[r2SCAN ΔSCF on r2SCAN+rVV10 geometries] amorphous SiO2 with 4.1 Si-CH3 groups/nm², C atom (in CH3; bonded to 3 H, and to Si of the surface) of reacted AlMe3 (split into C2H6Al (on O) and CH3 (on Si)), adsorbed at a surface density of 0.69 × 10¹⁴ per cm² (remark: not checked against measurements; one small patch, and a learned potential made the glass; other products may be lower): core-level C 1s binding-energy shift (relative to C bonded to 3 H and Al in gaseous AlMe3) = -0.17 eV, initial-state part of the C 1s shift (relative to C bonded to 3 H and Al in gaseous AlMe3) = 0.72 eV, final-state (screening) part of the C 1s shift (relative to C bonded to 3 H and Al in gaseous AlMe3) = -0.89 eV